DFT results

PBE+D3(BJ) predicts that MoS4W in P-6m2 (-2.4% biaxial strain in the (0001) plane) has a lowest optical phonon at the zone centre (negative if imaginary) of 34.98 cm⁻¹, a mean electronic relative permittivity of 12.06 and a long-wavelength refractive index (mean over directions) of 3.473. SevenNet-l3i5+D3(BJ) (machine-learned potential) gives titanium orthosilicate in Fmmm (at 6 GPa) a volume of 20 Å³ per atom. AM05 gives C5NbTa4 in R-3m (-3% uniaxial strain along [0001], other dimensions held) a density of states within about 0.2 eV of the Fermi level of 0.335 states/eV per atom, an energy relative to the unstrained cell of 18.75 meV/atom and a uniaxial stress, positive in tension of -18.91 GPa. SevenNet-0 (machine-learned potential) gives Mg2O6SiZr in R3 a lowest optical phonon at the zone centre (negative if imaginary) of 181.5 cm⁻¹. DFT (PBE) predicts that O8TiZr3 in C222 (-0.75% biaxial strain in the (100) plane) has a calculated band gap of 3.0 eV. PBE+D3(BJ)+SOC predicts that a sheet of Sb2SeTe2 (+0.5% uniaxial strain along a shortest lattice vector) (remark: doubtful) has an electron affinity of 4.8 eV. PET-OMAD-S (machine-learned potential) gives BiCa3N in Pm-3m (on the lattice of Sr3NBi) a lowest optical phonon at the zone centre (negative if imaginary) of 59.53 cm⁻¹. PBE+D3(BJ) gives 2H-tungsten(IV) selenide in P63/mmc a lowest optical phonon at the zone centre (negative if imaginary) of 26.79 cm⁻¹. DFT (PBE) predicts that Mn3WO6 in R3 has a magnetic moment of 0.5 μB per atom. DFT (PBEsol) predicts that Ge2MoSi2W in Amm2 (remark: doubtful) has a density of states within about 0.2 eV of the Fermi level of 0.154 states/eV per atom. vdW-DF-cx gives silver tetrafluoroaurate in I4/mcm (+2% biaxial strain in the (001) plane, other dimensions held) a calculated smallest direct gap of 0.810 eV. DFT-LDA gives GaInS2 in P-6m2 a calculated smallest direct gap of 0.935 eV. MACE-MPA-0 (machine-learned potential) predicts that a sheet of Se6SnTiZr (-1.2% biaxial strain in its plane) has an energy relative to the unstrained cell of 2.578 meV/atom and a mean in-plane stress, positive in tension of -0.852 N/m. MACE-MPA-0 (machine-learned potential) gives rhombohedral perovskite caesium germanium iodide (+1% biaxial strain in the (11-20) plane) an energy relative to the unstrained cell of 0.556 meV/atom and a mean in-plane stress, positive in tension of 0.189 GPa. r2SCAN+rVV10 gives wurtzite-derived magnesium germanium nitride (-2% biaxial strain in the (001) plane) a hole mass (harmonic mean over directions) of 0.682 m_e. DFT (PBEsol) predicts that GeN8Si5 in R-3m has a lattice constant a of 5.526 Å, a lattice constant c of 13.60 Å, a density of 4.502 g/cm³ and a mean distance to the nearest neighbour of 1.817 Å. DFT (PBEsol) gives Ir4SiGe in P-6m2 a density of 17.37 g/cm³, a mean distance to the nearest neighbour of 2.509 Å, a lattice constant a of 4.190 Å, a lattice constant c of 5.468 Å and a mean distance from the Ir site to its first shell of neighbours of 2.710 Å. GFN1-xTB (tight binding) predicts that Ge5Si4Sn in I-4 (+1% uniaxial strain along [100]) has a calculated band gap of 0.4 eV. PBE0@PBE predicts that a sheet of zirconium chloronitride (-1.5% uniaxial strain in its plane, at right angles to a shortest lattice vector) has an electron affinity of 3.9 eV. DFT (PBE) predicts that HfN2Ti in P-6m2 has a volume of 13 Å³ per atom. DFT (PBEsol) gives a sheet of bismuth triselenide an electron affinity of 4.5 eV. r2SCAN meta-GGA gives Cd5Se2Te3 in R3m a calculated smallest direct gap of 0.624 eV. PBE+D3(BJ) gives tungsten disulphide in P63/mmc (+1.2% biaxial strain in the (0001) plane) a lattice constant a of 3.191 Å, a lattice constant c of 12.09 Å, a density of 7.725 g/cm³, a mean distance to the nearest neighbour of 2.415 Å, a shortest distance from W to its first shell of neighbours of 2.415 Å and a longest distance from W to its first shell of neighbours of 2.415 Å. When unstrained WS2 (P63/mmc) is measured, a = 3.158, c = 12.34 Å (single crystal, X-ray diffraction). When unstrained WS2 (molybdenite, P63/mmc) is measured, the density is 7.7325 g/cm³ (299 K, X-ray diffraction). RPBE gives SrLa3As3S in P-6m2 a calculated smallest direct gap of 0.994 eV.